Calculated properties

Q: What does rev-vdW-DF2 give for 1/2 Ta<sub>2</sub>I<sub>10</sub>(s) → TaI<sub>5</sub>(g) (hypothetical molecular solid isotypic with the niobium analogue, P-1, Z(primitive) = 1) (remark: this method missed its lab check on differences between like compounds; probably too high, as the crystal has no thermal expansion or disorder; the crystal's vibrations may need more k-points)?
A: The entropy change on sublimation at 298 K and 1 bar is 200 J/(mol K).

Q: What does transition-state theory on HSE06-D3(BJ)//r²SCAN+rVV10 give for the etch step (*O)Si(OH)3 + H2O(g) → *OH + Si(OH)4(g) (H2O breaking the last Si-O back bond, with a neighbouring group of the surface as the proton's relay; once the site has reacted with 1 H2O) on α-quartz SiO<sub>2</sub>(0001) surface with 9.7 geminal OH groups per nm² (1.44 nm² slab model) (remark: r2SCAN+rVV10 missed its lab check on barriers; a higher saddle may lie on the way)?
A: The log base 10 of the number of barrier crossings per second per open site from the gas at 25 °C and 1 Torr is -19.7, the log base 10 of the number of barrier crossings per second per open site from the gas at 250 °C and 1 Torr is -10.9, the log base 10 of the number of barrier crossings per second per open site from the gas at 600 °C and 1 Torr is -6.1, the log₁₀ of the surface reaction rate constant k (s⁻¹) from the adsorbed state at 25 °C is -18.7, the log₁₀ of the surface reaction rate constant k (s⁻¹) from the adsorbed state at 250 °C is -5.7 and the log₁₀ of the surface reaction rate constant k (s⁻¹) from the adsorbed state at 600 °C is 1.3.

Task: estimate the PBEsol (partly with r²SCAN force constants) + T-matrix and Boltzmann transport result for aluminum substituting for boron in zinc-blende BP (neutral point defects, number density 1·10²⁰ cm⁻³) (remark: the same calculation in r2SCAN missed its lab check).
Answer: ⟨τ<sub>ph</sub>-def⁻¹⟩ at 1.5 THz (mass difference only) 0.011 ns⁻¹, ⟨τ<sub>ph</sub>-def⁻¹⟩ at 2 THz (mass difference only) 0.035 ns⁻¹, ⟨τ<sub>ph</sub>-def⁻¹⟩ at 3 THz (mass difference only) 0.20 ns⁻¹, ⟨τ<sub>ph</sub>-def⁻¹⟩ at 4 THz (mass difference only) 0.79 ns⁻¹, ⟨τ<sub>ph</sub>-def⁻¹⟩ at 6 THz (mass difference only) 10 ns⁻¹ and ⟨τ<sub>ph</sub>-def⁻¹⟩ at 8 THz (mass difference only) 23 ns⁻¹

Task: estimate the rev-vdW-DF2 result for the reaction cyclo[C(CHCH)CHCHCHCH]* → cyclo[C(CHC)CHCHCHCH]* + H* on Ru(0001).
Answer: breaking C-H bond distance at the TS 1.61 Å, magnitude of the TS imaginary frequency with the slab atoms held fixed 809 cm⁻¹, transition-state net Bader charge of the adsorbate -0.83 e and ZPE correction to the forward barrier -0.12 eV

Q: What does r²SCAN+rVV10 give for a full inhibitor layer of butanethiol (bound by BuSH → C4H9S* + H*) on bare CoSi2(111), ending in a Si-Co-Si trilayer (1.10 nm² cell, 3.6 molecules per nm²)?
A: The maximum opening diameter after the weakest-bound molecule is lost is 3.3 Å, the covered area fraction (van der Waals spheres) is 0.95, the widest opening diameter is 1.4 Å and the mean h<sub>top</sub> of the molecules, measured from the surface is 5.9 Å.

Q: What does r²SCAN+rVV10 give for the reaction ZrH* + F* + SiH4(g) → ZrH2* + SiH3F(g) at a top Zr atom (originally bonded to already come out onto the surface, 6.4 Å from its site, and has 6 F) on fluorinated monoclinic ZrO2(-111), with 18.0 F per nm² (in a rebuilt form of the surface, 1.33 nm² cell) (remark: not checked against measurements; includes a rearrangement of the surface; the surface has many rebuilt forms, and lower ones may exist; the surface is metastable, as it has a lower form)?
A: The ligand uptake energy (negative = exothermic) is 0.77 eV.

Q: What does LDA + Kubo-Greenwood on PBEsol geometries give for Al lattice sites left vacant at random in Pd<sub>2</sub>Al<sub>3</sub> [P-3m1, trigonal] (Al-site fraction 10%, overall site fraction 6.0/100, no phonons, direction-averaged) (remark: not checked against measurements)?
A: The residual resistivity ρ<sub>0</sub> is 53.0 micro-ohm cm and the residual electrical resistivity normalized by defect concentration is 8.8 μΩ cm per % of sites.

Q: What does PBEsol (partly with r²SCAN force constants) + T-matrix and Boltzmann transport give for lithium substituting for carbon in 4H-SiC (4H polytype, Li displaced from the quasi-cubic C site into a vacancy-interstitial-like configuration, q = +3, defect density 1e20 cm^-3, without phonon-carrier scattering) (remark: the same calculation in r2SCAN missed its lab check on dopants that give free carriers; the defect's scattering is probably a little low; from a small supercell, whose images affect the defect strongly)?
A: The lattice thermal conductivity perpendicular to the c axis at 300 K is 159 W m⁻¹ K⁻¹ and the c-axis lattice thermal conductivity κ<sub>L</sub> at 300 K is 147 W m⁻¹ K⁻¹.

Q: What does LAK + Boltzmann transport with a constant mean free path give for TlSr<sub>2</sub>CaCu<sub>2</sub>O<sub>7</sub> [P4/mmm, tetragonal] (DFT-r2SCAN optimised crystal structure) (remark: not checked against measurements)?
A: The orbital contribution to the transverse MR ratio (3-axis avg., B·λ = 100 T·nm) is 0.80 %, the orbital contribution to the transverse MR ratio (3-axis avg., B·λ = 1000 T·nm) is 37 %, the orbital contribution to the longitudinal magnetoresistance at Bλ = 100 T nm, averaged over x, y and z is 0.27 % and the orbital contribution to the longitudinal magnetoresistance at Bλ = 1000 T nm, averaged over x, y and z is 13 %.

Task: estimate the r²SCAN-D4//ωB97X-D3(BJ) result for the gas-phase electron-impact dissociative ionization CFBrI<sub>2</sub> + e⁻ → F⁺ + CBrI<sub>2</sub> + 2e⁻.
Answer: thermochemical onset at 0 K 21.71 eV

Q: What does DD-r²SCAN give for manganese in an interstitial position in zinc-blende SiGe [F-43m, cubic] (atomically ordered alloy, global-minimum geometry for each charge state q) (remark: not checked against measurements)?
A: The isotropic elastic dipole in charge state +2 with the Fermi level at the VBM (positive for lattice expansion) is 7.0 eV.

Q: What does HISS give for substitutional Si on an Ga site with added H near the amorphous HfO<sub>2</sub>/amorphous InGa<sub>3</sub>Zn<sub>2</sub>O<sub>8</sub> interface (a-InGa<sub>3</sub>Zn<sub>2</sub>O<sub>8</sub> side of interface 1, d = 3.0 Å) (remark: one site in one model; not checked against measurements)?
A: The reaction energy of passivation with H<sub>2</sub> as the atomic reservoir, E<sub>F</sub> at midgap of amorphous InGa<sub>3</sub>Zn<sub>2</sub>O<sub>8</sub> (negative if exothermic) is -2.22 eV.

Q: What does LDA give for anatase TiO2 with 1 Hf for Ti in 8 formula units ((101) film at 0% biaxial strain, space group P-42m, the ideal anatase cell's axes, single domain at 0 K and fixed strain) (remark: the same calculation in r2SCAN+rVV10 missed its lab check; r2SCAN+rVV10 missed a lab check of how strain shifts anatase's soft mode)?
A: The out-of-plane ΔP at 1 MV/cm (softer polarity) is 4.82 μC/cm² and the dielectric energy storage density under 1 MV/cm perpendicular to the film for the softer field sign is 2.38 J/cm³.

Q: What does scalar-relativistic PBE0 give for a pair of neutral Tc and Ir atoms in vacuum (lowest state found, referenced to the free atoms) (remark: not checked against measurements)?
A: The pair interaction energy at an interatomic distance of 0.35 Å is 10990.1 eV, the pair interaction energy at an interatomic distance of 0.4 Å is 7536.1 eV, the pair interaction energy at an interatomic distance of 0.45 Å is 5237.7 eV, the pair interaction energy at an interatomic distance of 0.5 Å is 3705.7 eV, the pair interaction energy at an interatomic distance of 0.6 Å is 1999.9 eV and the pair interaction energy at an interatomic distance of 0.7 Å is 1149.7 eV.

Q: What does PBE0-D3(BJ)//ωB97X-D3(BJ) give for the reaction IrHF<sub>2</sub>(g) + e⁻ → IrHF(g) + F⁻(g) (remark: not checked against measurements; a ground state's spin is unsure)?
A: The thermochemical onset at 0 K is 1.51 eV.

Task: estimate the rev-vdW-DF2//r²SCAN+rVV10 result for a full inhibitor layer of aniline (bound by aniline → C6H6N* + H*, opening a bond of the surface) on amorphous Si3N4 with 4.3 F and 4.3 NH per nm² (1.16 nm² cell, 3.4 molecules per nm²) (remark: r2SCAN+rVV10 missed its lab check on layers' densities and losses; one patch of a glass that a learned potential made; the slab has a lower form; this layer may not form).
Answer: mean ΔE<sub>r</sub> per molecule -1.07 eV and re-adsorption reaction energy of the least strongly bound molecule -0.82 eV